First-principles data

| compound | space group | case | theory | remark | result |
|---|---|---|---|---|---|
| GeSi3 | P3m1 | (10-10) plane strained biaxially by +2%, remaining dimensions unchanged | DFT-LDA | - | energy difference ΔE with respect to the unstrained lattice 11.20 meV atom⁻¹; mean in-plane stress σ∥ (positive = tensile) 4.278 GPa |
| WS3 | Pm-3m | (001) in-plane biaxial strain of +3% | optB88-vdW | doubtful | energy difference ΔE with respect to the unstrained lattice 29.70 meV atom⁻¹ |
| SiGe | Cm | (010) plane strained biaxially by +1.6%, remaining dimensions unchanged | GFN1-xTB (tight binding) | - | energy difference ΔE with respect to the unstrained lattice 6.406 meV atom⁻¹; mean in-plane stress σ∥ (positive = tensile) 2.652 GPa |
| Mo2SSe2Te | P3m1 | (0001) plane strained biaxially by +1.6%, remaining dimensions unchanged | MACE-MPA-0+D3(BJ) (machine-learned potential) | - | energy difference ΔE with respect to the unstrained lattice 6.074 meV atom⁻¹; mean in-plane stress σ∥ (positive = tensile) 2.822 GPa |
| hexagonal BaTiO3 | P6_3/mmc | +2% uniaxial deformation along [1-100] | r²SCAN | - | energy difference ΔE with respect to the unstrained lattice 3.762 meV atom⁻¹; axial stress under uniaxial loading (tensile positive) 4.502 GPa |
| Ga4Al2P5Sb | Cm | (010) in-plane biaxial strain of -0.8% | GFN1-xTB (tight binding) | - | energy difference ΔE with respect to the unstrained lattice 1.272 meV atom⁻¹; mean in-plane stress σ∥ (positive = tensile) -1.124 GPa |
| Fe9Co5Ni2 | P4/mmm | -3.6% uniaxial deformation along [100] | MEAM (force field) | - | energy difference ΔE with respect to the unstrained lattice 3.309 meV atom⁻¹; axial stress under uniaxial loading (tensile positive) -2.660 GPa |
| WS2 | - | freestanding sheet, isotropic in-plane strain of -2% | WC | - | energy difference ΔE with respect to the unstrained lattice 13.88 meV atom⁻¹; mean normal membrane stress (tension positive) -3.990 N/m |
| Cd3ZnS2Se2 | R3m | (11-20) in-plane biaxial strain of +3% | PET-OMat-S (machine-learned potential) | - | energy difference ΔE with respect to the unstrained lattice 12.25 meV atom⁻¹; mean in-plane stress σ∥ (positive = tensile) 2.404 GPa |
| 4H-SiC | P63mc | +4.5% biaxial strain in the (0001) plane | r²SCAN | - | energy difference ΔE with respect to the unstrained lattice 73.00 meV atom⁻¹; mean in-plane stress σ∥ (positive = tensile) 22.90 GPa |
| InGa5N6 | Cm | -1.5% biaxial strain in the (001) plane | GGA-PBEsol | - | energy difference ΔE with respect to the unstrained lattice 6.181 meV atom⁻¹; mean in-plane stress σ∥ (positive = tensile) -5.131 GPa |
| HfTiO4 | C2/m | -1.2% biaxial strain in the (001) plane | GGA-PBEsol | - | energy difference ΔE with respect to the unstrained lattice 3.490 meV atom⁻¹; mean in-plane stress σ∥ (positive = tensile) -3.431 GPa |
| Al2SeS | Pmn2_1 | uniaxial strain ∥ [100]: +1.6%, transverse dimensions constant | PET-OMat-S (machine-learned potential) | - | energy difference ΔE with respect to the unstrained lattice 1.639 meV atom⁻¹; axial stress under uniaxial loading (tensile positive) 1.284 GPa |
| B2 RuAl | - | -1.5% uniaxial deformation along [001] | PET-OMAD-S (machine-learned potential) | - | energy difference ΔE with respect to the unstrained lattice 1.797 meV atom⁻¹; axial stress under uniaxial loading (tensile positive) -2.974 GPa |
| ZrNiAl | P-62m | (11-20) in-plane biaxial strain of -1% | PET-MAD-S 1.6 (machine-learned potential) | - | energy difference ΔE with respect to the unstrained lattice 2.218 meV atom⁻¹; mean in-plane stress σ∥ (positive = tensile) -2.232 GPa |
| MoTe2 | - | freestanding sheet, isotropic in-plane strain of -1% | CHGNet 0.3.0 (machine-learned potential) | - | energy difference ΔE with respect to the unstrained lattice 1.987 meV atom⁻¹; mean normal membrane stress (tension positive) -0.831 N/m |